DFT results

Task: estimate the GGA-PBEsol result for Pb<sub>3</sub>Se<sub>2</sub>Sn<sub>2</sub>Te<sub>3</sub> in R3m.
Answer: formation energy -0.40 eV/atom

Q: What does GGA-PBEsol give for Hf2ZrVN4 in Pmmm?
A: The formation energy is -1.67 eV/atom.

Q: What does rVV10 give for ordered ZrS<sub>1.5</sub>Se<sub>0.5</sub> in Pm?
A: The formation energy is -1.61 eV/atom.

Task: estimate the GGA-PBEsol result for AlCuRh<sub>2</sub> in P4/mmm.
Answer: formation energy -0.52 eV/atom

Task: estimate the r²SCAN result for In<sub>5</sub>Sb<sub>3</sub>Se<sub>3</sub> in Pmm2.
Answer: formation energy -0.41 eV/atom

Task: estimate the GGA-PBEsol result for CoH<sub>6</sub>Y in R-3m.
Answer: formation energy -0.43 eV/atom

Task: estimate the r²SCAN result for AgCdLiS<sub>4</sub>Si in I-4.
Answer: formation energy -0.87 eV/atom

Q: What does GGA-PBEsol give for SbTeZn<sub>2</sub> in Amm2?
A: The formation energy is -0.02 eV/atom.

Task: estimate the GGA-PBEsol result for CuSn in P6/mmm.
Answer: formation energy 0.04 eV/atom

Task: estimate the r²SCAN result for CsNaO<sub>3</sub>Ti in Cmcm.
Answer: formation energy -2.65 eV/atom

Task: estimate the r²SCAN result for BaF<sub>6</sub>Ti in R-3m.
Answer: formation energy -3.98 eV/atom

Q: What does r²SCAN give for S<sub>3</sub>Se<sub>2</sub>TeZn<sub>6</sub> in R3m?
A: The formation energy is -0.83 eV/atom.

Task: estimate the AM05 result for NbSi<sub>4</sub>Ti<sub>4</sub>V<sub>3</sub> in I-42m (remark: doubtful: it includes the strain energy of another functional's geometry).
Answer: formation energy -0.69 eV/atom

Q: What does GGA-PBEsol give for In<sub>2</sub>KNaSi<sub>2</sub> in P4mm?
A: The formation energy is 0.03 eV/atom.

Task: estimate the DFT-LDA result for S<sub>5</sub>Sn<sub>2</sub>TeW in P3m1.
Answer: formation energy -0.37 eV/atom

Task: estimate the SCAN+rVV10 result for CdCu<sub>4</sub> in I4/m (remark: doubtful: it includes the strain energy of another functional's geometry).
Answer: formation energy 0.06 eV/atom

Task: estimate the rSCAN result for B<sub>7</sub>N<sub>6</sub>P in R3m (remark: doubtful: it includes the strain energy of another functional's geometry).
Answer: formation energy -0.97 eV/atom

Q: What does GGA-PBEsol give for BaFInSi in P4/nmm?
A: The formation energy is -1.58 eV/atom.

Task: estimate the AM05 result for AlIn<sub>2</sub>Ir<sub>3</sub> in P4/mmm (remark: doubtful: it includes the strain energy of another functional's geometry).
Answer: formation energy -0.34 eV/atom

Q: What does r²SCAN give for Mg<sub>2</sub>S<sub>2</sub>Se<sub>3</sub>TeZn<sub>4</sub> in C2?
A: The formation energy is -1.03 eV/atom.

Q: What does r²SCAN+D3(BJ) give for CsI<sub>6</sub>InSr in P312?
A: The formation energy is -1.54 eV/atom.

Q: What does r²SCAN give for CInZr<sub>3</sub> in Pm-3m?
A: The formation energy is -0.68 eV/atom.

Task: estimate the RPA@r²SCAN result for KNO<sub>2</sub> in Imm2.
Answer: formation energy -0.96 eV/atom
As measured, KNO2 (phase not stated) has a formation enthalpy of -88.5 kcal/mol, or -0.959 eV/atom (298 K).

Q: What does GGA-PBEsol give for Co<sub>2</sub>Cu<sub>3</sub>Ti<sub>3</sub> in P-62m?
A: The formation energy is -0.23 eV/atom.